formula, space group, system, functional, remark, result
BN, P63mc, "wurtzite structure, in shear on (10-10) along [-12-10], other stresses relaxed", DFT-PBEsol, -, true shear stress (at 1.4% shear strain) 5.67 GPa; true shear stress (at 3.5% shear strain) 14.1 GPa; true shear stress (at 7% shear strain) 27.7 GPa; true shear stress (at 10.5% shear strain) 40.5 GPa; true shear stress (at 14% shear strain) 51.9 GPa; true shear stress (at 17.5% shear strain) 61.6 GPa
magnesium aluminum oxide MgAl₂O₄, No. 227, "spinel, (111)[-1-12] shear, all other stress components relaxed", DFT-PBEsol, -, true shear stress (at 21% shear strain) 16.7 GPa
niobium phosphide NbP, No. 109, "NbAs-type phase, under pure shear stress on (001) along [110]", DFT-r2SCAN, -, true shear stress (at 1.4% shear strain) 1.55 GPa; true shear stress (at 3.5% shear strain) 3.88 GPa; true shear stress (at 7% shear strain) 7.74 GPa; true shear stress (at 10.5% shear strain) 11.3 GPa; true shear stress (at 14% shear strain) 14.3 GPa; true shear stress (at 17.5% shear strain) 16.3 GPa
Ge, No. 227, "ordered alloy with boron at a site fraction x = 1/16 on the germanium sublattice, neutral Ge₁₅B supercell, space group F-43m, (111)[11-2] shear, all other stress components relaxed", RPBE, -, true shear stress (at 1.4% shear strain) 0.47 GPa; true shear stress (at 3.5% shear strain) 1.19 GPa; true shear stress (at 7% shear strain) 2.26 GPa; true shear stress (at 10.5% shear strain) 3.26 GPa; true shear stress (at 14% shear strain) 4.14 GPa; true shear stress (at 17.5% shear strain) 4.83 GPa
tungsten silicide W₅Si₃, No. 140, "W₅Si₃-type phase, under pure shear stress on (110) along [1-11]", RPBE, -, true shear stress (at 21% shear strain) 16.5 GPa; true shear stress (at 21.9% shear strain) 16.6 GPa; true shear stress (at 22.3% shear strain) 16.6 GPa; true shear stress (at 22.8% shear strain) 11.8 GPa
KTaO3, Pm-3m, "cubic perovskite structure, in shear on (110) along [1-10], other stresses relaxed", RPBE, past the first instability in r2SCAN, true shear stress (at 21% shear strain) 23.9 GPa; true shear stress (at 24.5% shear strain) 25.3 GPa; true shear stress (at 28% shear strain) 25.8 GPa; true shear stress (at 31.5% shear strain) 25.7 GPa; true shear stress (at 35% shear strain) 25.2 GPa
CoAl intermetallic, No. 221, "under (110)[1-11] shear, all other stress components relaxed", DFT-r2SCAN, "run without spin, though a magnetic state lies lower at the highest stress", true shear stress (at 1.4% shear strain) 1.73 GPa; true shear stress (at 3.5% shear strain) 4.16 GPa; true shear stress (at 7% shear strain) 7.66 GPa; true shear stress (at 10.5% shear strain) 10.6 GPa; true shear stress (at 14% shear strain) 13.0 GPa; true shear stress (at 17.5% shear strain) 14.6 GPa
NbN, Fm-3m, "under a constant hydrostatic pressure of 8 GPa, in shear on (110) along [1-10], other stresses relaxed, stress and strain counted from the hydrostatic state", DFT-r2SCAN, "in r2SCAN the structure is unstable, or nearly so, even before it's strained", true shear stress (at 19.2% shear strain) 29.9 GPa; true shear stress (at 21% shear strain) 28.6 GPa
vanadium silicide VSi₂, No. 180, "C40-type structure, fully relaxed shear deformation in the (11-21)[-12-1-3] system", DFT-PBEsol, -, true shear stress (at 21% shear strain) 22.5 GPa; true shear stress (at 24.5% shear strain) 22.1 GPa; true shear stress (at 28% shear strain) 20.0 GPa
NiAl intermetallic, No. 221, "relaxed shear on the (110) plane in the [001] direction at a fixed hydrostatic pressure of −2 GPa, stress and strain measured from equilibrium at that pressure", RPBE, -, true shear stress (at 1.4% shear strain) 1.46 GPa; true shear stress (at 3.5% shear strain) 3.62 GPa; true shear stress (at 7% shear strain) 7.02 GPa; true shear stress (at 10.5% shear strain) 9.91 GPa; true shear stress (at 14% shear strain) 12.1 GPa; true shear stress (at 17.5% shear strain) 13.4 GPa
gallium nitride GaN, No. 186, "ordered alloy with indium at a site fraction x = 1/4 on the gallium sublattice, wurtzite-derived Ga₃InN₄ cell in P3m1, no net charge, (0001) planes fully occupied by indium, shear loading along [-12-10] on (10-10), relaxed so that only the applied shear stress remains", RPBE, -, true shear stress (at 21% shear strain) 13.5 GPa; true shear stress (at 24.5% shear strain) 14.3 GPa; true shear stress (at 28% shear strain) 14.5 GPa; true shear stress (at 31.5% shear strain) 14.1 GPa
CSi, No. 186, "6H, relaxed (pure) shear in the (10-10)[-12-10] system", DFT-PBEsol, -, true shear stress (at 1.4% shear strain) 2.65 GPa; true shear stress (at 3.5% shear strain) 6.59 GPa; true shear stress (at 7% shear strain) 12.9 GPa; true shear stress (at 10.5% shear strain) 18.7 GPa; true shear stress (at 14% shear strain) 23.8 GPa; true shear stress (at 17.5% shear strain) 27.7 GPa